[r2SCAN meta-GGA] luzonite Ga0.75Al0.25As (P-43m, no. 215), Ti-for-Ga substitution, alloy with an ordered atomic arrangement: Bader charge on Ti for defect charge state q = +1 = 1.57 e, Bader charge on Ti for defect charge state q = 0 = 1.47 e, Bader charge on Ti for defect charge state q = -1 = 1.28 e